Simulation summary

indium gallium aluminum arsenide (InGa4AlAs6) (R3) / DFT (PBEsol) / electron band mass 0.03 m0
indium scandium oxide (InScO3) (R3c) / DFT-LDA / electron band mass 0.40 m0
ordered Ge0.25Si0.75O2 (C2), (001) plane strained biaxially by -1.5% / DFT (PBE) / electron band mass 0.61 m0
HfTiO4 (Pc), -1.5% uniaxial strain along [001] / DFT (PBEsol) (remark: doubtful) / electron band mass 2.02 m0
Na2Cu2TeO6 (C2/m), +1.5% strain applied along the [001] axis / DFT (r2SCAN) (remark: doubtful) / electron band mass 5.58 m0
gallium aluminum oxide (GaAlO3) (Pmn21), +1% biaxial strain parallel to (001), zero out-of-plane strain / DFT (PBE) / electron band mass 0.37 m0
rutile GeO2 (P42/mnm), -1% uniaxial strain along [001] / DFT-LDA / electron band mass 0.25 m0
Ge2COS (Cc), (001) plane strained biaxially by +0.75% / DFT (PBEsol) / electron band mass 0.37 m0
yttrium indium nitride (Y3In5N8) (Cmm2), (001) plane strained biaxially by -2.4% / DFT (PBE) / electron band mass 0.18 m0
CsKGe2Cl6 (P4/mmm) / DFT (PBE) (remark: doubtful: the result may have an error that comes from the set-up or the analysis) / electron band mass 0.14 m0
CdSnSiGeO7 (P1), +2.4% strain applied along the [010] axis / DFT (PBEsol) / electron band mass 0.29 m0
Ca4PdO6 (R-3c), -3.6% biaxial strain in the (0001) plane / DFT (PBE) / electron band mass 1.68 m0